DFT results

Compound & Space group & Functional & Atomic volume [Å³ per atom] \\
\hline
triclinic NiTi₇C₁₆O₄₈ & P1̄ & r2SCAN & 11.5 \\
RuNbO4 & C2/m & r2SCAN & 11.2 \\
tetragonal SnTiO₃ & I4/m & HSE06 & 14.6 \\
orthorhombic Cu₄Nd₃Ge₄ & Immm & PBEsol & 18.2 \\
rhombohedral Ru₃Sc₃Pa & R3m & r2SCAN & 19.1 \\
tetragonal GaSr₂BaO₄F & I4/mcm & r2SCAN & 15.1 \\
tetragonal BeCd₃Se₄ & I4̄2m & HSE06 & 25.4 \\
orthorhombic HfPt₃₁S₃₂ & Imm2 & r2SCAN & 18.8 \\